Computed values

- Mo2TaW in P2/m: DFT-PBEsol bulk resistivity at room temperature 4.0 μΩ cm